When monoclinic (P21/c) ZrO2 with Ba on 3.12% of the cation sites and compensating vacancies on 1.56% of the O sites (clamped to the polar phase's (111) plane at +1% biaxial strain, in its own lowest orientation, one quasi-random Zr31BaO63 cell) is calculated with r2SCAN+rVV10, the mean Born effective charge on Ba atoms is 2.91 e, the mean Born effective charge on Zr atoms is 5.31 e and the mean Born effective charge on O atoms is -2.66 e.